crystal, case, theory, remark, result
amorphous InGaZnO4, "Ga atom (neighbours O at 1.81, 1.81 and 1.86 Å; nearest metal Ga at 3.16 Å; 1.88 Å from the defect) with the most spin in its sphere at an O vacancy (charge +1; the missing O was bonded to 2 In and 1 Ga; nearest metals In at 1.7 Å, Ga at 1.9 Å, In at 2.3 Å, Ga at 3.7 Å and Ga at 3.7 Å)", LAK on r2SCAN geometries, a learned potential made the glass; this form is never the stable one in HSE06, N_s↑ − N_s↓ in the atom's PAW sphere 0.042 electrons; p-orbital spin population in the atom's PAW sphere 0.062 electrons; d component of the site-projected spin magnetisation (PAW sphere) 0.013 electrons
amorphous Ga-Zn mixed oxide with a molar Ga-to-Zn ratio of 2:1, "Ga atom (neighbours O at 1.78, 1.83, 1.88 and 1.90 Å; nearest metal Ga at 2.97 Å; 4.34 Å from the defect) at an O vacancy (charge +1; the missing O was bonded to 3 Ga; nearest metals Ga at 1.8 Å, Ga at 1.8 Å, Ga at 2.6 Å, Ga at 3.5 Å and Ga at 3.5 Å)", HSE06 on r2SCAN geometries, a learned potential made the glass; this form is never the stable one in HSE06, N_s↑ − N_s↓ in the atom's PAW sphere 0.003 electrons; p-orbital spin population in the atom's PAW sphere 0.003 electrons; d component of the site-projected spin magnetisation (PAW sphere) 0.001 electrons
amorphous In-Ga-Zn oxide (In:Ga:Zn = 5:1:6), "In atom (neighbours O at 2.14, 2.14, 2.15, 2.18, 2.20 and 2.36 Å; nearest metal Zn at 2.99 Å; 4.17 Å from the defect) at an O vacancy holding two H (charge +1; as two H on metals; the missing O was bonded to 2 In and 1 Ga; nearest metals Ga at 1.7 Å, In at 2.1 Å, Zn at 3.1 Å, In at 3.3 Å and Zn at 3.3 Å)", LAK on r2SCAN geometries, a learned potential made the glass; the structure isn't a minimum in HSE06; this form is never the stable one in HSE06, N_s↑ − N_s↓ in the atom's PAW sphere -0.001 electrons; p-orbital spin population in the atom's PAW sphere 0.001 electrons; d component of the site-projected spin magnetisation (PAW sphere) 0.001 electrons
amorphous Ga-Zn oxide (Ga:Zn = 1:2), "O atom (neighbours Ga at 1.79 Å (which has 3 O), Zn at 1.94 Å (4 O), Zn at 1.97 Å (4 O); 2.81 Å from the defect) at an O vacancy (charge +1; the missing O was bonded to 1 Ga and 3 Zn; nearest metals Ga at 1.6 Å, Zn at 2.0 Å, Zn at 2.2 Å, Zn at 2.3 Å and Zn at 3.2 Å)", r2SCAN meta-GGA, a learned potential made the glass; this form is never the stable one in HSE06, N_s↑ − N_s↓ in the atom's PAW sphere 0.004 electrons; p-orbital spin population in the atom's PAW sphere 0.077 electrons
non-crystalline In–Ga–Zn oxide with [In]:[Ga]:[Zn] = 1:2:1, "Zn atom (neighbours O at 1.94, 1.96, 1.97 and 2.31 Å; H at 1.69 Å; nearest metal Zn at 3.10 Å; 1.69 Å from the defect) at interstitial H (charge 0; as H on metal; nearest metals Zn at 1.7 Å, Zn at 2.6 Å, Ga at 2.9 Å, Ga at 3.2 Å and Zn at 3.3 Å)", HSE06 on r2SCAN geometries, a learned potential made the glass; the structure isn't a minimum in HSE06; this form is never the stable one in HSE06, N_s↑ − N_s↓ in the atom's PAW sphere 0.000 electrons; p-orbital spin population in the atom's PAW sphere 0.027 electrons; d component of the site-projected spin magnetisation (PAW sphere) 0.058 electrons
amorphous In-Zn oxide (In:Zn = 1:2), "H atom (neighbours Zn at 1.68 Å (which has 4 O), In at 2.39 Å (5 O); nearest O at 2.44 and 2.60 Å) with the most spin in its sphere at interstitial H (charge 0; as H on metal; nearest metals Zn at 1.7 Å, In at 2.4 Å, Zn at 2.8 Å, In at 2.9 Å and Zn at 3.1 Å)", r2SCAN meta-GGA, a learned potential made the glass; the structure isn't a minimum in HSE06; this form is never the stable one in HSE06, N_s↑ − N_s↓ in the atom's PAW sphere 0.190 electrons
non-crystalline In–Ga–Zn oxide with [In]:[Ga]:[Zn] = 3:1:2, "In atom (neighbours O at 2.05, 2.14, 2.15, 2.15 and 2.31 Å; nearest metal In at 3.20 Å; 2.2 Å from the defect) at an O vacancy (charge +1; the missing O was bonded to 3 In; nearest metals In at 2.0 Å, In at 2.0 Å, In at 2.2 Å, Ga at 3.5 Å and Zn at 3.7 Å)", LAK on r2SCAN geometries, a learned potential made the glass; this form is never the stable one in HSE06, N_s↑ − N_s↓ in the atom's PAW sphere 0.011 electrons; p-orbital spin population in the atom's PAW sphere 0.009 electrons; d component of the site-projected spin magnetisation (PAW sphere) 0.005 electrons
amorphous Ga-Zn oxide (Ga:Zn = 1:1), "Zn atom (neighbours O at 1.93, 1.98, 1.99, 2.30 and 2.37 Å; H at 1.68 Å; nearest metal Zn at 3.00 Å; 1.68 Å from the defect) at interstitial H (charge 0; as H on metal; nearest metals Zn at 1.7 Å, Zn at 2.4 Å, Ga at 2.6 Å, Zn at 2.9 Å and Ga at 3.0 Å)", LAK on r2SCAN geometries, a learned potential made the glass; this form is never the stable one in HSE06, N_s↑ − N_s↓ in the atom's PAW sphere -0.012 electrons; p-orbital spin population in the atom's PAW sphere 0.004 electrons; d component of the site-projected spin magnetisation (PAW sphere) 0.112 electrons
amorphous In-Ga-Zn oxide (In:Ga:Zn = 4:2:3), "In atom (neighbours O at 2.06, 2.16, 2.20, 2.22 and 2.34 Å; nearest metal Ga at 2.97 Å; 2.31 Å from the defect) at an O vacancy (charge +1; the missing O was bonded to 2 In and 2 Zn; nearest metals In at 1.9 Å, Zn at 2.2 Å, In at 2.3 Å, Zn at 2.6 Å and In at 3.4 Å)", r2SCAN meta-GGA, a learned potential made the glass; this form is never the stable one in HSE06, N_s↑ − N_s↓ in the atom's PAW sphere 0.038 electrons; p-orbital spin population in the atom's PAW sphere 0.037 electrons; d component of the site-projected spin magnetisation (PAW sphere) 0.009 electrons
amorphous In-Zn mixed oxide with a molar In-to-Zn ratio of 1:5, "In atom (neighbours O at 2.12, 2.13, 2.13, 2.17 and 2.21 Å; nearest metal In at 3.07 Å; 3.92 Å from the defect) at an O vacancy (charge +1; the missing O was bonded to 1 In and 3 Zn; nearest metals Zn at 1.7 Å, Zn at 2.3 Å, Zn at 2.4 Å, In at 2.6 Å and Zn at 3.3 Å)", LAK on r2SCAN geometries, a learned potential made the glass; this form is never the stable one in HSE06, N_s↑ − N_s↓ in the atom's PAW sphere 0.001 electrons; p-orbital spin population in the atom's PAW sphere 0.001 electrons; d component of the site-projected spin magnetisation (PAW sphere) 0.001 electrons
amorphous Ga-Zn mixed oxide with a molar Ga-to-Zn ratio of 5:1, "Ga atom (neighbours O at 1.82, 1.83, 1.84 and 1.87 Å; nearest metal Ga at 3.08 Å; 4.81 Å from the defect) at an O vacancy (charge +1; the missing O was bonded to 2 Ga and 1 Zn; nearest metals Ga at 1.8 Å, Zn at 2.0 Å, Ga at 2.7 Å, Ga at 3.2 Å and Ga at 3.7 Å)", LAK on r2SCAN geometries, a learned potential made the glass; this form is never the stable one in HSE06, N_s↑ − N_s↓ in the atom's PAW sphere 0.003 electrons; p-orbital spin population in the atom's PAW sphere 0.002 electrons; d component of the site-projected spin magnetisation (PAW sphere) 0.001 electrons
non-crystalline In–Ga–Zn oxide with [In]:[Ga]:[Zn] = 1:1:2, "In atom (neighbours O at 2.13, 2.22, 2.24, 2.42 and 2.43 Å; H at 1.88 Å; nearest metal Zn at 3.10 Å; 1.88 Å from the defect) at an O vacancy holding one H (charge 0; as H on metal; the missing O was bonded to 2 In and 2 Zn; nearest metals In at 1.9 Å, Zn at 2.0 Å, Zn at 2.2 Å, In at 2.7 Å and Zn at 3.5 Å)", LAK on r2SCAN geometries, a learned potential made the glass; this form is never the stable one in HSE06, N_s↑ − N_s↓ in the atom's PAW sphere 0.008 electrons; p-orbital spin population in the atom's PAW sphere 0.007 electrons; d component of the site-projected spin magnetisation (PAW sphere) 0.002 electrons
amorphous Ga-Zn mixed oxide with a molar Ga-to-Zn ratio of 1:5, "Zn atom (neighbours O at 2.01, 2.06 and 2.11 Å; nearest metal Zn at 2.92 Å; 2.1 Å from the defect) with the most spin in its sphere at an O vacancy (charge +1; the missing O was bonded to 4 Zn; nearest metals Zn at 1.8 Å, Zn at 2.1 Å, Zn at 2.3 Å, Zn at 2.5 Å and Zn at 3.4 Å)", LAK on r2SCAN geometries, a learned potential made the glass; this form is never the stable one in HSE06, N_s↑ − N_s↓ in the atom's PAW sphere 0.066 electrons; p-orbital spin population in the atom's PAW sphere 0.041 electrons; d component of the site-projected spin magnetisation (PAW sphere) 0.006 electrons
amorphous In-Zn oxide (In:Zn = 1:3), "O atom (neighbours Zn at 1.94 Å (which has 4 O), Zn at 1.98 Å (4 O), Zn at 2.08 Å (4 O), In at 2.13 Å (3 O); 4.25 Å from the defect) at an O vacancy holding one H (charge 0; as H on metal; the missing O was bonded to 2 In and 2 Zn; nearest metals Zn at 2.0 Å, In at 2.1 Å, In at 2.4 Å, Zn at 3.0 Å and Zn at 3.1 Å)", HSE06 on r2SCAN geometries, a learned potential made the glass; this form is never the stable one in HSE06, N_s↑ − N_s↓ in the atom's PAW sphere 0.005 electrons; p-orbital spin population in the atom's PAW sphere 0.061 electrons
amorphous In-Ga-Zn oxide (In:Ga:Zn = 3:2:1), "Zn atom (neighbours O at 1.93, 1.98, 2.00 and 2.01 Å; nearest metal In at 2.97 Å; 3.75 Å from the defect) at interstitial H (charge 0; as H on metal; nearest metals Zn at 1.7 Å, Ga at 2.5 Å, In at 2.8 Å, Ga at 2.9 Å and In at 2.9 Å)", r2SCAN meta-GGA, a learned potential made the glass; this form is never the stable one in HSE06, N_s↑ − N_s↓ in the atom's PAW sphere -0.001 electrons; p-orbital spin population in the atom's PAW sphere 0.000 electrons; d component of the site-projected spin magnetisation (PAW sphere) 0.007 electrons
a-Ga2O3, "Ga atom (neighbours O at 1.87, 1.93, 1.96, 1.96 and 2.19 Å; nearest metal Ga at 2.96 Å; 4.47 Å from the defect) at an O vacancy holding two H (charge +1; as one H on metal and a hydroxyl; the missing O was bonded to 3 Ga; nearest metals Ga at 1.9 Å, Ga at 1.9 Å, Ga at 2.5 Å, Ga at 3.3 Å and Ga at 3.5 Å)", r2SCAN meta-GGA, a learned potential made the glass; this form is never the stable one in HSE06, N_s↑ − N_s↓ in the atom's PAW sphere 0.005 electrons; p-orbital spin population in the atom's PAW sphere 0.001 electrons; d component of the site-projected spin magnetisation (PAW sphere) 0.001 electrons